Relaxed structures from a DFT study of a vacancy of As next to interstitial H in AlAs (F-43m)

They can include metastable forms, forms that only their symmetry keeps from distorting, and reference structures, such as a clean host or a free molecule. Many lattices were held, and may come from another functional. Learned potentials proposed many of the starting structures, and made any amorphous part.

A supercell with the defect (108 Al, 107 As and 1 H atoms), relaxed in r2SCAN:
216
Lattice="0 0 17.0359 0 17.0361 0 -17.0361 0 0" pbc="T T T"
Al -17.026 0.025 0.024
Al -5.674 0 0
Al -14.21 2.848 0.018
Al -2.818 2.844 0.009
Al -17.033 5.685 0.011
Al -11.382 5.679 0.014
Al -14.208 8.511 0.008
Al -2.821 8.517 0.013
Al -17.029 11.347 0.013
Al -11.377 11.358 0.002
Al -14.209 14.18 0.016
Al -8.521 14.198 -0.001
Al -11.37 17.034 -0.001
As -9.947 1.416 1.417
As -4.245 1.417 1.416
As -7.087 4.252 1.402
As -1.413 4.275 1.442
As -15.62 7.1 1.442
As -9.936 7.094 1.413
As -4.256 7.101 1.42
As -12.787 9.926 1.432
As -7.112 9.946 1.399
As -1.398 9.928 1.446
As -9.952 12.781 1.416
As -4.252 12.782 1.415
As -12.798 15.623 1.424
As -7.1 15.618 1.418
As -1.405 15.615 1.424
As -15.64 1.483 1.482
As -12.806 4.269 1.451
As -15.603 12.73 1.466
Al -14.21 0.018 2.848
Al -2.819 0.01 2.843
Al -11.367 2.838 2.838
Al -5.677 2.832 2.832
Al -8.5 5.674 2.82
Al -11.34 8.525 2.835
Al -5.696 8.523 2.817
Al -8.518 11.369 2.828
Al -2.837 11.358 2.838
Al -17.029 14.184 2.849
Al -11.377 14.195 2.839
Al -5.67 14.204 2.836
Al -8.526 17.032 2.837
Al -14.238 5.671 2.896
Al -2.847 5.681 2.855
Al 0 8.496 2.893
Al -14.203 11.278 2.919
Al -17.024 2.956 2.956
As -9.896 4.232 4.231
As -7.098 7.099 4.248
As -4.308 9.966 4.23
As -7.088 1.402 4.252
As -1.413 1.442 4.274
As -12.805 1.452 4.269
As -4.275 4.257 4.256
As -12.722 7.055 4.251
As -1.465 7.116 4.286
As -9.925 9.942 4.255
As -1.398 12.75 4.267
As -12.786 12.764 4.271
As -7.11 12.798 4.252
As -15.618 15.618 4.265
As -9.962 15.624 4.258
As -4.237 15.612 4.258
As -15.569 9.784 4.414
As -15.703 4.473 4.472
Al -2.905 8.552 5.644
Al -17.033 0.011 5.685
Al -11.382 0.013 5.679
Al -8.5 2.82 5.675
Al -14.236 2.897 5.672
Al -2.843 2.859 5.681
Al -11.281 5.652 5.657
Al -5.686 5.679 5.68
Al -8.503 8.522 5.675
Al 0 11.304 5.701
Al -11.339 11.362 5.672
Al -5.696 11.379 5.674
Al -14.208 14.188 5.686
Al -8.529 14.212 5.676
Al -2.821 14.184 5.679
Al -5.663 17.028 5.678
Al -14.015 8.373 5.825
Al -0.086 6.064 6.049
As -15.619 1.442 7.099
As -9.932 1.41 7.093
As -4.254 1.423 7.101
As -12.71 4.238 7.06
As -7.098 4.248 7.098
As -1.457 4.296 7.112
H -14.264 7.082 7.115
As -9.911 7.098 7.099
As -4.277 7.099 7.098
As -12.719 9.945 7.142
As -7.099 9.948 7.099
As -1.464 9.912 7.081
As -15.62 12.752 7.098
As -9.937 12.783 7.104
As -4.257 12.777 7.093
As -12.791 15.617 7.098
As -7.095 15.617 7.099
As -1.411 15.617 7.099
Al -0.086 8.147 8.132
Al -13.989 5.813 8.383
Al -14.207 0.008 8.511
Al -2.82 0.014 8.517
Al -11.331 2.826 8.528
Al -5.695 2.818 8.523
Al -17.034 2.896 8.492
Al -8.502 5.673 8.524
Al -11.281 8.54 8.545
Al -5.686 8.517 8.517
Al -14.237 11.3 8.526
Al -2.847 11.342 8.516
Al -8.5 11.376 8.522
Al -17.033 14.186 8.512
Al -11.383 14.183 8.519
Al -5.662 14.205 8.518
Al -8.527 17.018 8.521
Al -2.903 5.646 8.551
As -15.7 9.724 9.723
As -15.566 4.416 9.781
As -12.785 1.43 9.928
As -7.11 1.398 9.946
As -1.396 1.449 9.926
As -9.922 4.251 9.944
As -7.098 7.1 9.947
As -1.458 7.085 9.902
As -4.274 9.94 9.939
As -12.807 12.746 9.928
As -7.088 12.796 9.944
As -1.412 12.753 9.922
As -15.619 15.616 9.931
As -9.96 15.608 9.938
As -4.234 15.622 9.938
As -4.306 4.232 9.965
As -12.708 7.137 9.958
As -9.896 9.964 9.963
Al -17.023 11.241 11.241
Al -17.028 0.015 11.346
Al -14.201 2.919 11.277
Al -17.033 5.704 11.3
Al -14.235 8.524 11.299
Al -2.843 8.516 11.338
Al -14.21 14.179 11.35
Al -11.376 0 11.359
Al -8.515 2.827 11.371
Al -2.836 2.839 11.357
Al -11.331 5.669 11.371
Al -5.695 5.674 11.378
Al -8.5 8.522 11.377
Al -11.367 11.359 11.359
Al -5.677 11.365 11.365
Al -8.526 14.2 11.36
Al -2.817 14.188 11.354
Al -5.668 17.029 11.36
As -15.601 1.468 12.729
As -1.396 4.27 12.745
As -12.807 9.928 12.746
As -15.64 12.714 12.713
As -9.951 1.415 12.782
As -4.25 1.416 12.781
As -12.784 4.27 12.766
As -7.109 4.252 12.798
As -15.619 7.099 12.751
As -9.932 7.104 12.789
As -4.255 7.095 12.774
As -7.088 9.944 12.796
As -1.412 9.923 12.753
As -9.95 12.78 12.78
As -4.245 12.781 12.779
As -12.795 15.609 12.774
As -7.098 15.616 12.778
As -1.403 15.621 12.769
Al -14.208 0.017 14.179
Al -11.376 2.837 14.197
Al -5.669 2.836 14.204
Al -17.029 2.851 14.182
Al -14.208 5.686 14.188
Al -8.527 5.675 14.215
Al -2.819 5.68 14.183
Al -17.033 8.512 14.186
Al -11.382 8.518 14.184
Al -5.662 8.518 14.205
Al -14.21 11.35 14.179
Al -8.527 11.36 14.201
Al -2.818 11.354 14.187
Al -17.026 14.173 14.172
Al -11.37 14.198 14.2
Al -5.674 14.197 14.197
Al -8.521 17.034 14.199
Al -2.826 17.033 14.199
As -12.798 1.423 15.623
As -7.099 1.418 15.618
As -1.404 1.426 15.614
As -15.618 4.266 15.617
As -9.961 4.258 15.626
As -4.236 4.259 15.61
As -12.791 7.099 15.616
As -7.095 7.099 15.618
As -1.411 7.099 15.616
As -15.619 9.931 15.615
As -9.961 9.938 15.609
As -4.235 9.938 15.62
As -12.796 12.773 15.609
As -7.099 12.779 15.615
As -1.404 12.772 15.618
As -15.621 15.617 15.616
As -9.945 15.617 15.618
As -4.253 15.617 15.616
Al -8.526 2.837 17.033
Al -5.663 5.678 17.027
Al -8.53 8.521 17.021
Al -5.67 11.36 17.029
Al -2.827 14.199 17.033
